Within r2SCAN, O interstitial defect in amorphous InGaZnO4, cooling rate = 270 K/ps (charge 0, as a peroxide ion, with O bonded to Zn at 2.00 Å, In at 2.07 Å, Ga at 2.30 Å, and O bonded to Ga at 1.95 Å, In at 2.31 Å, In at 2.56 Å) (remark: a learned potential made the glass) is found to have a distance between the two bonded oxygen atoms of 1.518 Å, a harmonic frequency of the defect's highest localized mode with the host clamped of 828 cm⁻¹ and an average Bader charge of those O atoms of -0.72 e.